Simulation summary

1. amorphous SiO₂ with 4.1 OH/nm², reaction OH* + benzotriazole → C6H4N3* + H2O, lateral cell area: 1.45 nm²: optB88-vdW//r²SCAN+rVV10 (remark: r2SCAN+rVV10 missed its lab check on barriers; one patch of a glass that a learned potential made; the slab has a lower form) activation energy from the adsorbed state 1.41 eV, TS energy relative to separated reactants -0.25 eV
2. amorphous Ta2O5 with 4.7 OH per nm², reaction O-Hf(NEtMe)3* + H2O → O-Hf(NEtMe)2(OH)* + HNEtMe (co-reactant's ligand exchange; following O-H* + Hf(NEtMe)4 → O-Hf(NEtMe)3* + HNEtMe; the grafted Hf is bonded to one O and one OH of the surface), 1.27 nm² cell: r²SCAN+rVV10 (remark: this method missed its lab check on barriers; a barrierless path may exist; a higher saddle may lie on the way; one patch of a glass that a learned potential made) activation barrier relative to the adsorbed state 0.68 eV, transition state energy with respect to the isolated reactants -0.20 eV, Ea,rev (from adsorbed products) 0.96 eV, overall activation energy, largest rise from any state to a later one, with desorption included 0.98 eV
3. (0001) surface of β-Si₃N₄ terminated by NH₂ (6.0 nm⁻²) and NH (6.0 nm⁻²), etch step (*N)2(*NH)SnF + HF(g) → (*N)2SnF2···*NH2 (HF adding across the Sn-N back bond (to *NH); Sn in place of the reacting Si atom), periodic slab with a lateral area of 1.50 nm²: HSE06-D3(BJ)//r²SCAN+rVV10 with a ωB97M-V cluster correction (remark: r2SCAN+rVV10 missed its lab check on barriers; the saddle may be that of another motion) activation barrier relative to the adsorbed reactants 0.79 eV, barrier height relative to the separated reactants 0.05 eV, backward activation energy Ea,b 1.18 eV
4. 2×1-reconstructed Si(001) with all other surface sites terminated by Cl, reaction SiH3CH3(g) → SiH3* + CH3* (dissociative adsorption) at the two atoms of one dimer (bare Si and bare Si), periodic cell with a 2.36 nm² cross section: rev-vdW-DF2//r²SCAN+rVV10 (remark: r2SCAN+rVV10 missed its lab check on barriers; a higher saddle may lie on the way) energy barrier relative to the adsorbed reactants 1.23 eV, ETS relative to the separated reactants 0.51 eV, barrier ΔE‡ to the back reaction 2.87 eV
5. otherwise H-covered Ge(110), reaction AsH3(g) → AsH2* + H* (dissociative adsorption) at two bonded surface atoms (bare Ge and bare Ge), 1.36 nm² cell: HSE06-D3(BJ)//r²SCAN+rVV10 (remark: r2SCAN+rVV10 missed its lab check on barriers) activation barrier relative to the adsorbed state 0.75 eV, transition state energy with respect to the isolated reactants -0.10 eV, ΔE‡_rev 1.87 eV
6. AlN(0001) with θ(NH₂) = 0.75 and θ(NH₃) = 0.25 per top-layer Al atom, reaction NH2* + aniline → NHPh* + NH3, lateral cell area: 1.00 nm²: optB88-vdW//r²SCAN+rVV10 (remark: r2SCAN+rVV10 missed its lab check on barriers; a higher saddle may lie on the way; the polar slab has an unscreened field; the saddle may be that of another motion) activation energy from the adsorbed state 1.76 eV, TS energy relative to separated reactants 1.02 eV
7. H-covered GaN(000-1), reaction GaCH3(g) + H* → GaH(CH3)* (insertion in a surface bond) at a surface N atom, H on three top atoms in four, 1.05 nm² cell: HSE06-D3(BJ)//r²SCAN+rVV10 (remark: not checked against measurements) activation barrier relative to the adsorbed state 1.24 eV, transition state energy with respect to the isolated reactants -0.18 eV, ΔE‡_rev 1.38 eV
8. Co(0001) with 1.2 Br per nm² on its terrace, etch step *CoBr + *Br → CoBr2(g) (the Co is an adatom, and takes Br from the terrace), 0.84 nm² cell: r²SCAN+rVV10 (remark: not checked against measurements; a higher saddle may lie on the way; the saddle may be that of another motion) ΔE‡ 0.17 eV, reverse activation barrier relative to the adsorbed products 0.16 eV
9. clean molybdenum (110) surface, reaction SiMe3(NMe2) → C5H14NSi* + H* (by C-H scission; SiMe3(NMe2) = (dimethylamino)trimethylsilane), lateral cell area: 1.12 nm²: r²SCAN+rVV10 (remark: this method missed its lab check on barriers) activation energy from the adsorbed state 0.41 eV, TS energy relative to separated reactants -0.92 eV
10. 2×1-reconstructed Si(001), otherwise H-terminated, reaction SiH3* + H* → SiH2* + H2(g) (elimination from an adsorbed fragment; the group's H leaves with the other site's H, and its Si atom bonds to that site) at neighbouring atoms of two dimers in one row (Ge-SiH3 and Ge-H), 2.36 nm² slab cell: RPBE//r²SCAN+rVV10 (remark: not checked against measurements) forward reaction barrier, Ea,fwd 2.31 eV, Ea,rev (from adsorbed products) 1.44 eV
11. pristine NiAl(110) surface, etch step XeF2(g) → F (on 1 Al) + XeF (on 1 Ni) (XeF2 breaking its Xe-F bond), lateral cell area of 0.92 nm²: r²SCAN+rVV10 (remark: not checked against measurements; no saddle was found) transition-state energy relative to the initial state of the path 0.00 eV
12. porous organosilicate glass (SiCOH) with a CH3:Si ratio of 2:3 (Si₂₇C₁₈O₄₅H₅₄ model), reaction Si-CH3 + H2 → Si-H + CH4 of one molecule with one Si-CH3 bond, at the bond with the most stable TS found: r²SCAN on r²SCAN+rVV10 geometries (remark: barely checked against measurements; the glass is a bond-switching model; probably about 0.2 eV too low, to judge by coupled cluster on molecules) energy barrier relative to the most stable pre-reaction complex at the bond 2.97 eV
13. clean tungsten (110) surface, reaction Al(iBu)3 → C12H26Al* + H* (by C-H scission; Al(iBu)3 = triisobutylaluminium), lateral cell area: 1.48 nm²: r²SCAN+rVV10 (remark: this method missed its lab check on barriers) activation energy from the adsorbed state 0.41 eV, TS energy relative to separated reactants -2.69 eV
14. amorphous Al2O3 with 7.2 OH per nm², reaction C2H5O* + H2 → C2H6O + H* at a full inhibitor layer of iodoethane (bound by EtI + H* → C2H5* + HI; 4.5 per nm²), 1.11 nm² cell: HSE06-D3(BJ)//r²SCAN+rVV10 (remark: r2SCAN+rVV10 missed its lab check on layers' densities and losses; a lower path may exist; one patch of a glass that a learned potential made; the slab has a lower form) activation energy from the adsorbed state 1.66 eV, TS energy relative to separated reactants 1.52 eV
15. 4H-SiC(0001), with one OH on each top Si atom, reaction O-H* + Hf(NMe2)4 → O-Hf(NMe2)3* + HNMe2 (first ligand exchange), 0.98 nm² slab cell: RPBE//r²SCAN+rVV10 (remark: r2SCAN+rVV10 missed its lab check on barriers; a barrierless path may exist; a lower path may exist; on the hexagonally stacked one of this polytype's two terraces) activation barrier relative to the adsorbed state 0.47 eV, transition state energy with respect to the isolated reactants 1.88 eV